SrAgIn3 in Cmcm | DFT-r2SCAN | distance between the nearest silver and indium atoms 2.70 Å | distance between the nearest strontium and indium atoms 3.51 Å
NaCeSn2Cl8 in P-1, #2 | r2SCAN+U | distance between the nearest tin and chlorine atoms 2.56 Å | distance between the nearest cerium and chlorine atoms 2.77 Å | distance between the nearest sodium and chlorine atoms 2.85 Å
La4YAs5 in I4/m, #87 | r2SCAN+rVV10 | distance between the nearest yttrium and arsenic atoms 2.98 Å | distance between the nearest lanthanum and arsenic atoms 3.04 Å
CaNi4Ge2 in P4_2/mnm, #136 | DFT-r2SCAN | distance between the nearest nickel and germanium atoms 2.37 Å | distance between the nearest calcium and germanium atoms 2.84 Å
BaCa2MgIn4 in R-3m, #166 | DFT-r2SCAN | distance between the nearest magnesium and indium atoms 3.05 Å | distance between the nearest calcium and indium atoms 3.07 Å | distance between the nearest barium and indium atoms 3.74 Å
ScGeTe3 in P2_1/m, #11 | r2SCAN+rVV10 | distance between the nearest germanium and tellurium atoms 2.78 Å | distance between the nearest scandium and tellurium atoms 2.82 Å
Ba5Si3 in P4/ncc, #130 | DFT-r2SCAN | nearest-neighbour Si–Si distance 2.44 Å | distance between the nearest barium and silicon atoms 3.37 Å
Ni7Zn3 in C2/m, #12 | DFT-r2SCAN | distance between the nearest nickel and zinc atoms 2.44 Å | nearest-neighbour Ni–Ni distance 2.46 Å